Computed values

According to rSCAN, AgNO3 [R3m] has a ΔHf of -0.3 eV per atom. Experiment gives AgNO3 (Pbca) a formation enthalpy of -29.4 kcal/mol (291 K).

According to PBE, monoclinic YSc4AlN6 [Pm] (+3.6% shear strain between [001] and [010]) has a calculated band gap Eg of 0.2 eV.

According to PBE, In5PdSn2 [Pmm2] has a mass density of 7.603 g/cm^3, a mean distance to the closest neighbouring atom of 2.996 angstrom, a lattice parameter a of 5.014 angstrom, a cell length c of 4.530 angstrom and an average of the 12 shortest interatomic distances from the In site of 3.322 angstrom.

At the PBEsol level, trigonal MgCdZnO3 [P-3m1] (-2% biaxial strain in the (11-20) plane) shows a calculated direct gap Eg,dir of 1.034 eV.

At the revTPSS level, tetragonal Sr2HfZrO6 [I4/m] (remark: doubtful: it includes the strain energy of another functional's geometry) shows a ΔHf of -3.4 eV per atom.

At the PBE level, tetragonal WGeSi [I4mm] (+1.5% biaxial strain in the (001) plane, other dimensions held) shows a mean distance to the closest neighbouring atom of 2.652 angstrom, a shortest bond length from Ge to its first coordination sphere of 2.639 angstrom and a distance from germanium to the furthest atom in its first coordination sphere of 2.743 angstrom.

At the PBE level, tetragonal GeSnSSe [P4/mmm] shows a wavenumber of the lowest-lying optical phonon at the Brillouin zone centre (negative if imaginary) of -163.5 1/cm.

According to PBE+D2, trigonal SnSi4C5 [P3m1] has a hole effective mass (harmonic mean over directions) of 0.610 mₑ.

According to EAM (force field), Fe2PtNi [Cmmm] (+1.5% biaxial strain in the (010) plane) has a strain energy per atom of 1.507 meV per atom and an average in-plane normal stress (+ tensile, − compressive) of 1.130 GPa.

According to r2SCAN, trigonal TaNbN2 [P3m1] has a mean atomic volume of 13 Å3/atom.

According to PBEsol, hexagonal rhenium diboride [P63/mmc] (-1% uniaxial strain along [1-100]) has a mean lateral strain ε_lat of 0.166 %.

At the PBEsol level, rhombohedral Li2TaNbO6 [R3] (R3 order with 54% unlike pairs) shows a mean atomic volume of 12 Å3/atom.